Simulation summary

orthorhombic CuSr (Pnma) / BEEF-vdW / DOS near EF (about ±0.4 eV): 0.566 states/eV per atom
N5Zr4, thin (100)-oriented layer, with a thickness of about 11 Å / PBEsol / a: 4.445 Å / b-axis length: 7.190 Å / mean nearest-neighbour (NN) spacing: 2.099 Å / vertical distance between the top and bottom atoms: 10.05 Å
triclinic MnO4W (P-1), Cr-for-Mn substitution, 1 out of 6 / r2SCAN / DOS near EF (about ±0.4 eV): 0.089 states/eV per atom / near-EF spin polarization: 16.38 % / total spin moment ms of the cell: 1.944 μ_B / highest spin magnetic moment among all atomic sites: 4.238 μ_B
tetragonal Ge2MnNb5 (P-4m2) / PET-OMat-S (machine-learned potential) / volume: 16.3 Å³ per atom
tetragonal Cr4KO8 (I4/m), neutral O vacancy (site 1 of 2), 26-atom supercell, elemental reference states / SOGGA (remark: doubtful: it includes the strain energy of another functional's geometry) / formation enthalpy: 4.28 eV
rhombohedral H6Li4Os (R-3c), neutral Os vacancy, 44-atom host supercell / LDA / total spin moment ms of the cell: 2 μ_B / highest spin magnetic moment among all atomic sites: 0.536 μ_B
hexagonal AgAu6Mg (P-6m2), Li-for-Au substitution (site 2 of 2), 1 out of 18 / PBEsol / energy of substitution: -0.89 eV
orthorhombic ordered Hf0.5Ti0.5Nb3 (Cmmm), vanadium-for-Nb substitution (next to 2 Hf, 10 Nb and 2 Ti), 1 out of 24 / PET-OMat-S (machine-learned potential) / energy of substitution: 0.20 eV